DFT results

Within evGW0@r²SCAN, Ba2AsH [P4/nmm] is found to have a computed minimum vertical band gap of 1.362 eV.